First-principles data

r²SCAN run on Ba2CuSe3 in P4/nmm finished: E_f = -1.7 eV per atom
r2SCAN+rVV10 run on VOSe in P2₁/m finished: E_f = -1.7 eV per atom
r2SCAN+rVV10 run on BiAlO₄ (bismuth aluminum oxide) in I4₁md finished: E_f = -1.9 eV per atom
r²SCAN run on YHf3N3 in R3m finished: E_f = -1.6 eV per atom